At the DFT-LDA level, the (100) surface of TiNbO4 (space group Cmmm) (13.1 Å film) shows an electron work function of 5.00 eV.

According to GGA-PBEsol, a slab cut parallel to the (001) plane of Co₃Fe (≈8-Å-thick layer, film plane {111} in the underlying cubic frame, outermost Fe exchanged for Cu) has an electron work function of 5.04 eV.

At the r2SCAN meta-GGA level, the (100) facet of C54 TiSi₂ (3.6 Å thick film) shows an electron work function of 3.95 eV. Measurements on TiSi2 (Fddd) find a work function of 3.95 eV.

At the r2SCAN meta-GGA level, the (010) facet of MnP-type PdGe (3.5 Å thick film) shows an electron work function of 4.93 eV.

At the RPBE level, the (110) facet of Zr₂CN (space group #123) (4.7 Å thick film) shows an electron work function of 2.37 eV.

At the GGA-PBEsol level, the (010) facet of PdPtSi₂ (space group #31) (11.1 Å thick film) shows an electron work function of 4.90 eV.

According to GGA-PBE, a slab cut parallel to the (112̄0) plane of VN (about 8 Å thick, with tungsten in place of the outermost vanadium) (remark: doubtful) has an electron work function of 4.80 eV.

According to GGA-PBE, the (112̄0) facet of PtSeTe (space group #156) (5.9 Å thick film) has an electron work function of 5.18 eV.